First-principles data

Q: What does r2SCAN give for BaIrCu2 (R-3m)?
A: The absolute value of the nuclear quadrupole coupling constant of copper is 25.9 MHz and the highest Cu NQR frequency is 13.0 MHz.

Q: What does r2SCAN give for intermetallic La₆Mg₅Sn (Cmmm, #65)?
A: The volume is 31.3 Å^3/atom.

Q: What does r2SCAN give for intermetallic Ag₃Ga₂Al₆ (R3̄m, #166)?
A: The ω_p is 7.24 eV, the root-mean-square Fermi velocity is 9.73 ×10⁵ m/s, the ρ_0λ product is 9.81 ×10⁻¹⁶ Ω m², the plasma frequency along the direction where it is lowest is 5.68 eV, the largest principal value of ω_p is 7.90 eV and the ρλ product along the best axis is 8.45 ×10⁻¹⁶ Ω m².

Task: estimate the r2SCAN result for CaPtO3 (R-3).
Answer: theoretical minimum direct band gap with spin-orbit coupling 2.09 eV

Q: What does r²SCAN+U+rVV10 give for VF4 (Pbam)?
A: The m_e* (DOS) is 21 m0, the conduction band effective density of states N_c at 300 K is 2.3e+21 cm^-3, the energy of the next same-spin conduction band above the lowest conduction band is 0.00 eV, the energy separation to the opposite-spin conduction band minimum is 0.70 eV, the valence-band hole effective mass is 8.1 m0 and the hole density-of-states effective mass is 20 m0.

Task: estimate the r2SCAN result for intermetallic CaMgAg₂ (R3̄m, #166).
Answer: absolute value of the nuclear quadrupole coupling constant of magnesium 8.43 MHz, highest Mg NQR frequency 2.53 MHz, electric field gradient V_zz at Ag 5.49 ×10²¹ V/m² and (V_xx − V_yy)/V_zz at the Ag site 0.00

Q: What does r²SCAN+rVV10 give for potassium calcium zinc arsenide (K₂CaZnAs₂) (Ibam, #72)?
A: The energy separation between the two highest valence bands is 0.19 eV.

Q: What does r2SCAN give for Y6Pt2In (Immm)?
A: The ω_p is 1.65 eV, the root-mean-square Fermi velocity is 1.96 ×10⁵ m/s, the ρ_0λ product is 39.9 ×10⁻¹⁶ Ω m², the plasma frequency along the direction where it is lowest is 1.63 eV, the largest principal value of ω_p is 1.68 eV and the ρλ product along the best axis is 38.5 ×10⁻¹⁶ Ω m².